HSE06 run on Bi7 La1 O24 Ti6 (No. 1) finished: formation energy = -2.30 eV per atom
r2SCAN+U run on Mn2 O8 V3 (No. 29) finished: density = 4.50 g/cm³, energy above competing phases = 38 meV/atom
r2SCAN run on ordered ZnSnAs0.5P1.5 (No. 5) finished: volume = 23.2 Å³ per atom
r2SCAN+rVV10 run on Cu3PTe4 (Pmn21) finished: volume = 25.1 Å³ per atom
r2SCAN run on Fe3Pt4Cu (P4/mmm) finished: bulk modulus = 216 GPa
r2SCAN run on cobalt diphosphide (CoP2) (No. 14) finished: bulk modulus = 176 GPa
r2SCAN run on BaZnSb2 (Pnma), (401) surface finished: surface energy = 0.44 J/m²
r2SCAN run on GaAl2P3 (Cc) finished: density = 2.93 g/cm³, energy above competing phases = 3 meV/atom, cohesive energy = 4.03 eV/atom
HSE06 run on Cs1 S4 Sb2 (No. 2) finished: calculated least direct gap = 2.31 eV
r2SCAN run on ScHf3 (P63/mmc), (11-21) surface finished: surface energy = 2.04 J/m²
r2SCAN+rVV10, with independent particles run on Ca1 P1 Rh1 (No. 62) finished: film's extinction coefficient k at 365 nm = 1.79, film's refractive index n at 365 nm = 2.51
PBEsol run on NiAs-type IrSb, (11-20)-oriented surface finished: surface energy = 1.27 J/m²
r2SCAN run on dicalcium aluminate (Ca2Al2O5) (No. 46) finished: lattice thermal conductivity in r2SCAN at 300 K in the best direction = 6.24 W/(m K)
r2SCAN run on Cd2MnTe3 (Imm2) finished: density = 5.41 g/cm³, energy above competing phases = 9 meV/atom, cohesive energy = 2.60 eV/atom
r2SCANh, of the electrons alone, at long wavelengths run on Cu1 Lu1 Te2 (No. 156) finished: birefringence = 0.091, refractive index = 3.056
r2SCAN run on Bi1 Nb1 Ti2 (No. 123) finished: density = 8.71 g/cm³, energy above competing phases = 21 meV/atom, cohesive energy = 4.67 eV/atom, states at Fermi level = 0.74 per eV per atom
r2SCAN run on cubic K2LiAlF6 (Fm-3m) finished: lattice thermal conductivity along a at 300 K by the Boltzmann equation in r2SCAN = 2.70 W/(m K), lattice thermal conductivity along b at 300 K by the Boltzmann equation in r2SCAN = 2.70 W/(m K), lattice thermal conductivity along c at 300 K by the Boltzmann equation in r2SCAN = 2.70 W/(m K), free path beyond which half of the heat is carried at 300 K by the Boltzmann equation in r2SCAN = 10.3 nm, mean lattice thermal conductivity with one isotope of each element at 300 K by the Boltzmann equation in r2SCAN = 2.70 W/(m K), share of the heat-carrying phonons' scattering that is by four-phonon collisions at 300 K by the Boltzmann equation in r2SCAN = 19.2 %
Boltzmann equation in r2SCAN, with Hg's mass set to 65.4 run on CuHg2InS4 (I-4), temperature: 300, mass of: Hg, mass: 65.4 (remark: without scattering by electrons) finished: lattice thermal conductivity along b at 300 K by the Boltzmann equation in r2SCAN, with one element's mass changed = 2.21 W/(m K), lattice thermal conductivity along c at 300 K by the Boltzmann equation in r2SCAN, with one element's mass changed = 2.43 W/(m K)
r2SCAN+rVV10 run on Ca1 Cd2 S1 Se2 (No. 36) finished: net magnetic moment = 0.00 μB per atom
r2SCAN+rVV10 run on In1 Sc1 Se3 (No. 36), (010)-oriented surface finished: surface energy = 0.14 J/m²
Boltzmann equation in r2SCAN+U, with O's mass set to 64 run on K2 Ni1 O2 (No. 139), temperature: 300, mass of: O, mass: 64.0 finished: mean width of the phonons, as a share of their frequency, at 300 K by the Boltzmann equation in r2SCAN+U, with one element's mass changed = 3.41 %, share of the lattice thermal conductivity that is tunnelling between modes at 300 K by the Boltzmann equation in r2SCAN+U, with one element's mass changed = 4.76 %, share of the heat-carrying phonons' scattering that is by four-phonon collisions at 300 K by the Boltzmann equation in r2SCAN+U, with one element's mass changed = 21.7 %, free path beyond which half of the heat is carried at 300 K by the Boltzmann equation in r2SCAN+U, with one element's mass changed = 13.9 nm
r2SCAN run on C3 Cr2 Nb2 (No. 63) finished: formation energy = -0.19 eV per atom
r2SCANh run on zinc tantalate (ZnTa2O6) (No. 60) finished: formation energy = -2.81 eV per atom
r2SCAN+U run on Ge1 Ni1 O6 Te1 (No. 149), (0001)-oriented surface (remark: may be polar) finished: surface energy = 2.09 J/m²